Computed values

## germanium dangling bond with two Si back-bonds and one Ge back-bond near the SiO₂/Si₀.₅Ge₀.₅(001) interface, Si₀.₅Ge₀.₅ relaxed, 0.9 Å into the Si0.5Ge0.5 from interface 1, total charge 0, reaction: Ge-H + H′2 → Ge-H′ + HH′
HSE06 results
remark: one path at one site in one model; this method missed its lab check
energy of the initial state relative to the neutral passivated site alone and H2 in the gas: 0.06 eV
energy of the final state relative to the neutral passivated site alone and H2 in the gas: 0.06 eV

## O dangling bond (single Si back-bond) near SiO₂ on Si(001), model no. 3, 5.3 Å into the amorphous SiO2 from interface 1, total charge 0, reaction: O-H + H′2 → O-H′ + HH′
r2SCAN+rVV10 results
remark: one path at one site in one model; the same calculation in HSE06 missed its lab check
energy of the initial state relative to the neutral passivated site alone and H2 in the gas: 0.04 eV
energy of the transition state relative to the neutral passivated site alone and H2 in the gas: 2.78 eV